DFT results

With r²SCAN+rVV10, we obtain for Br5 Cs2 Hf1 I1 in I4mm, No. 107 a calculated bandgap of 3.02 eV.
Calculations on uranium thallium selenide (U2TlSe6) in Immm, No. 71 (under biaxial strain of +1.2% in the (001) plane) with LDA yield a calculated bandgap of 0.00 eV.